First-principles data

cubic Y2O3 in Ia-3, cubic, silicon at the yttrium position (SiY), on the Y site with 6 O neighbours at a mean 2.28 Å, net spin 1 μB at charge +2 and 0 μB at charge +1 / DD-r²SCAN (remark: such values missed their lab check) / vertical luminescence energy for conduction-band electron capture, initial defect charge +2: 3.97 eV / E_abs for electron photoemission to the conduction band from q = +1 (vertical): 6.68 eV